DFT results

crystal, system, functional, remark, result
clean silicon (001) 2×1 surface under an equibiaxial in-plane strain of −1.5%, "reaction PH3(g) → PH2* + H* (dissociative adsorption) at the two atoms of one dimer (bare Si and bare Si), periodic surface cell, 2.29 nm²", transition-state theory on RPBE//r²SCAN+rVV10, r2SCAN+rVV10 missed its lab check on barriers, "log10 r (r in s⁻¹ per free site), from the gas phase at 1 Torr and 600 °C 2.1; log10 r (r in s⁻¹ per free site), from the gas phase at 1 Torr and 800 °C 2.2; log10 r (r in s⁻¹ per free site), from the gas phase at 1 Torr and 1000 °C 2.3; log10 of the surface reaction rate constant in s⁻¹, starting from the adsorbed state, at 400 °C 8.0; log10 of the surface reaction rate constant in s⁻¹, starting from the adsorbed state, at 600 °C 9.1; log10 of the surface reaction rate constant in s⁻¹, starting from the adsorbed state, at 800 °C 9.8"
InF3 surface with (01-12) orientation, "ligand transfer F* + SiCl4 → Cl* + SiFCl3, which hands Cl to a top In atom (originally bonded to 6 F), 1.17 nm^2 surface supercell", transition-state theory on r²SCAN+rVV10, this method missed its lab check on barriers, "log10 r (r in s⁻¹ per free site) from the gas phase at 1 Torr, 150 °C 2.0; log10 r (r in s⁻¹ per free site) from the gas phase at 1 Torr, 250 °C 1.9; log10 r (r in s⁻¹ per free site) from the gas phase at 1 Torr, 350 °C 1.9; log10 of the surface reaction rate constant in s⁻¹ at 150 °C, from the adsorbed state 8.2; log10 of the surface reaction rate constant in s⁻¹ at 250 °C, from the adsorbed state 8.9; log10 of the surface reaction rate constant in s⁻¹ at 350 °C, from the adsorbed state 9.5"
α-cristobalite SiO2(101) with single silanols (one OH per surface Si) at 4.9 per nm², "reaction O-SiMe3* + H2O2 → O-SiMe2(OMe)* + H2O (oxidant's insertion; following O-H* + SiMe3(NMe2) → O-SiMe3* + HNMe2; the grafted Si is bonded to one O of the surface), periodic surface cell, 1.63 nm²", transition-state theory on ωB97M-V//r²SCAN+rVV10, not checked against measurements, "log10 r (r in s⁻¹ per free site), from the gas phase at 1 Torr and 100 °C -19.2; log10 r (r in s⁻¹ per free site), from the gas phase at 1 Torr and 200 °C -15.1; log10 r (r in s⁻¹ per free site), from the gas phase at 1 Torr and 300 °C -12.4; log10 r (r in s⁻¹ per free site), from the gas phase at 1 Torr and 400 °C -10.5; log10 of the surface reaction rate constant in s⁻¹, starting from the adsorbed state, at 100 °C -15.8; log10 of the surface reaction rate constant in s⁻¹, starting from the adsorbed state, at 200 °C -10.1"
H-covered In0.5Ga0.5P(001)-2×2, "reaction AsH3(g) + H* → AsH2* + H2(g) (exchange with a surface group; the molecule's H atom bonds to the surface group's H atom, and the rest of the molecule stays on the surface) at a surface P atom, one H on each dimer, 1.28 nm² cell", transition-state theory on RPBE//r²SCAN+rVV10, not checked against measurements; one random arrangement of the alloy, "log10 r (r in s⁻¹ per free site), from the gas phase at 1 Torr and 400 °C -8.9; log10 r (r in s⁻¹ per free site), from the gas phase at 1 Torr and 550 °C -6.7; log10 r (r in s⁻¹ per free site), from the gas phase at 1 Torr and 700 °C -5.3"
bare GaN(10-10), "etch step *NH + HBr(g) → Br (on 1 Ga) + *NH-H (HBr splitting its H-Br bond; once the site has reacted with 1 HBr), 0.99 nm² cell", transition-state theory on rev-vdW-DF2//r²SCAN+rVV10, not checked against measurements, "log₁₀ of the barrier-crossing rate (s⁻¹ per free site) from the gas phase at 25 °C and 1 Torr 3.0; log₁₀ of the barrier-crossing rate (s⁻¹ per free site) from the gas phase at 250 °C and 1 Torr 2.9; log₁₀ of the barrier-crossing rate (s⁻¹ per free site) from the gas phase at 600 °C and 1 Torr 3.0; log10 k (k in s⁻¹, reaction from the adsorbed state, 25 °C) 5.1; log10 k (k in s⁻¹, reaction from the adsorbed state, 250 °C) 8.1; log10 k (k in s⁻¹, reaction from the adsorbed state, 600 °C) 9.7"
H-terminated Ge(111) (one H per surface Ge atom), "etch step (*Ge)2GeF2 + HF(g) → (*Ge)GeF3 + *GeH (HF breaking the Ge-Ge back bond; once the site has reacted with 1 HF), supercell cross-section 1.25 nm²", transition-state theory on HSE06-D3(BJ)//r²SCAN+rVV10 with a ωB97M-V cluster correction, r2SCAN+rVV10 missed its lab check on barriers, "log₁₀ of the barrier-crossing rate (s⁻¹ per free site) from the gas phase at 25 °C and 1 Torr -21.9; log₁₀ of the barrier-crossing rate (s⁻¹ per free site) from the gas phase at 250 °C and 1 Torr -11.3; log₁₀ of the barrier-crossing rate (s⁻¹ per free site) from the gas phase at 600 °C and 1 Torr -5.5; log10 k (k in s⁻¹, reaction from the adsorbed state, 25 °C) -18.3; log10 k (k in s⁻¹, reaction from the adsorbed state, 250 °C) -5.2; log10 k (k in s⁻¹, reaction from the adsorbed state, 600 °C) 1.7"
Si(001)-2x1:H containing one C atom in the subsurface position right below the reaction site, "reaction Si2H6(g) + H* → SiH3* + SiH4(g) (exchange with a surface group; the molecule's Si atom gives one of its own H atoms to the leaving group, and takes the surface's) at a surface Si atom, periodic surface cell, 2.36 nm²", transition-state theory on RPBE//r²SCAN+rVV10, not checked against measurements, "log10 r (r in s⁻¹ per free site), from the gas phase at 1 Torr and 400 °C -12.7; log10 r (r in s⁻¹ per free site), from the gas phase at 1 Torr and 600 °C -9.2; log10 r (r in s⁻¹ per free site), from the gas phase at 1 Torr and 800 °C -6.9; log10 r (r in s⁻¹ per free site), from the gas phase at 1 Torr and 1000 °C -5.3"
Si(001)-2x1:Cl containing one Ge atom in the subsurface position right below the reaction site, "reaction H2(g) + Cl* → H* + HCl(g) (exchange with a surface group; the two bonds swap partners) at a surface Si atom, periodic surface cell, 2.36 nm²", transition-state theory on rev-vdW-DF2//r²SCAN+rVV10, not checked against measurements, "log10 r (r in s⁻¹ per free site), from the gas phase at 1 Torr and 400 °C -10.4; log10 r (r in s⁻¹ per free site), from the gas phase at 1 Torr and 600 °C -7.0; log10 r (r in s⁻¹ per free site), from the gas phase at 1 Torr and 800 °C -4.9; log10 r (r in s⁻¹ per free site), from the gas phase at 1 Torr and 1000 °C -3.4"